LiCoAs (#129) by r2SCAN+rVV10 → net magnetization 0.00 μB/atom